tetragonal MgRhIn intermetallic in P4_2/mmc by DFT-r2SCAN => resistivity times mean free path along worst axis 24.4 ×10⁻¹⁶ Ω m²
tetragonal Ti4MoAu3 intermetallic in P4/mmm by DFT-r2SCAN => resistivity times mean free path along worst axis 18.7 ×10⁻¹⁶ Ω m², spin polarisation of current -27 %
Zn5Ga8Al in I-4 by DFT-r2SCAN => resistivity times mean free path along worst axis 16.8 ×10⁻¹⁶ Ω m²
tetragonal nickel palladium selenide (NiPd3Se4) in P4_2/m by DFT-r2SCAN => resistivity times mean free path along worst axis 831 ×10⁻¹⁶ Ω m²
triclinic Cr6CN in P-1 by DFT-r2SCAN => resistivity times mean free path along worst axis 154 ×10⁻¹⁶ Ω m²
hexagonal gadolinium cobalt boride (GdCo4B) in P6/mmm by DFT-r2SCAN => resistivity times mean free path along worst axis 19.9 ×10⁻¹⁶ Ω m², spin polarisation of current -38 %
V4CoGaC2 in P-6m2 by DFT-r2SCAN => resistivity times mean free path along worst axis 63.0 ×10⁻¹⁶ Ω m²
orthorhombic Ca5Mg intermetallic in Cmmm by DFT-r2SCAN => resistivity times mean free path along worst axis 20.2 ×10⁻¹⁶ Ω m²